Computed values

A substitutional Mn impurity at the B site in zinc blende BN (charge +1, spin 1/2, about D2d symmetry, nucleus: B with 4 N at 1.54 to 1.57 Å, 2.62 Å from the atom with the most spin, mean of 8 alike) was studied in HSE06, where its quadrupole coupling eQVzz/h of ¹¹B equals -0.38 MHz, its field-gradient asymmetry η equals 0.87, its net spin on the atom (in its Voronoi cell) equals 0.003 electrons, its net s spin on the atom (in its PAW sphere) equals 0.001 electrons and its net p spin on the atom (in its PAW sphere) equals 0.002 electrons.